Calculated properties

Within r²SCAN, orthorhombic lutetium ruthenium oxide (Lu2RuO5) [Pnma, No. 62] is found to have a maximum magnetic moment on an individual atom of 0.92 Bohr magnetons, a saturation magnetisation μ_0M_s of 0.00 T and an energetic preference for ferromagnetism over the lowest-lying alternative ordering of -27 meV per magnetic atom.
monoclinic lanthanum vanadium oxide (LaV3O6) [C2/m, No. 12] was studied in r²SCAN+U, where its maximum magnetic moment on an individual atom equals 1.47 Bohr magnetons, its saturation magnetisation μ_0M_s equals 0.00 T and its energetic preference for ferromagnetism over the lowest-lying alternative ordering equals -77 meV per magnetic atom.
Within r²SCAN+rVV10, trigonal zinc niobium selenide (Zn2Nb2Se5) [P3, No. 143] (remark: the magnetic order is undecided) is found to have a maximum magnetic moment on an individual atom of 1.52 Bohr magnetons, a saturation magnetisation μ_0M_s of 0.05 T, a Fermi-level spin polarization magnitude of 46 % and an energetic preference for ferromagnetism over the lowest-lying alternative ordering of 0.0 meV per magnetic atom.
Within r²SCAN+U, orthorhombic BiFe2AsO6 [Cmc2_1, No. 36] is found to have a maximum magnetic moment on an individual atom of 3.83 Bohr magnetons, a saturation magnetisation μ_0M_s of 0.00 T and an energetic preference for ferromagnetism over the lowest-lying alternative ordering of -173 meV per magnetic atom.
triclinic aluminum niobium iridium telluride (AlNbIrTe5) [P-1, No. 2] was studied in r²SCAN+rVV10, where its maximum magnetic moment on an individual atom equals 0.72 Bohr magnetons, its saturation magnetisation μ_0M_s equals 0.00 T, its Fermi-level spin polarization magnitude equals 0.00 % and its energetic preference for ferromagnetism over the lowest-lying alternative ordering equals -6 meV per magnetic atom.
Within r²SCAN+U, monoclinic copper cobalt oxide (CuCo3O4) [C2/m, No. 12] is found to have a maximum magnetic moment on an individual atom of 2.47 Bohr magnetons, a saturation magnetisation μ_0M_s of 0.00 T and an energetic preference for ferromagnetism over the lowest-lying alternative ordering of -56 meV per magnetic atom.
orthorhombic yttrium cobalt hafnium nitride (YCoHfN3) [Pmmn, No. 59] was studied in r²SCANh, where its maximum magnetic moment on an individual atom equals 2.23 Bohr magnetons and its saturation magnetisation μ_0M_s equals 0.00 T.
monoclinic La-Zr-Ta compound La3Zr5Ta2 [Pm, No. 6] was studied in r²SCAN (remark: the magnetic order is undecided), where its maximum magnetic moment on an individual atom equals 0.16 Bohr magnetons, its saturation magnetisation μ_0M_s equals 0.00 T, its Fermi-level spin polarization magnitude equals 6 % and its energetic preference for ferromagnetism over the lowest-lying alternative ordering equals 0.0 meV per magnetic atom.